First-principles data

- Al3As2P (space group I-4m2, #119): DFT (LDA) hole mass (harmonic mean over directions) 0.267 m_e, shear modulus (Hill average) 43.26 GPa, Young's modulus (Hill average) 110.0 GPa, elastic constant C11 147.0 GPa, elastic constant C12 33.70 GPa
- tantalum titanium tungsten carbide TaTiWC3 (space group I4mm, #107): PET-OMAD-S (machine-learned potential) elastic constant C44 116.5 GPa, Poisson's ratio (Hill average) 0.274, longitudinal speed of sound in a polycrystal 6.538 km/s, transverse speed of sound in a polycrystal 3.650 km/s, elastic Debye temperature 554.6 K